Calculated properties

According to r2SCAN, WRuRhPt in Pmmm, orthorhombic has a ⟨V_Bader⟩(W) of 13.0 Å^3, a ⟨V_Bader⟩(Ru) of 14.1 Å^3, a ⟨V_Bader⟩(Rh) of 14.1 Å^3 and a ⟨V_Bader⟩(Pt) of 16.4 Å^3.